Simulation summary

* perovskite-type CaTiO3 containing 2 K on Ca sites and 2 Nb on Ti sites per 8 formula units, one quasi-random cell, stress-free, space group Cc: PBEsol (remark: not checked against measurements) max. optical phonon freq. at Γ (40-atom cell, no NAC) 849 cm^-1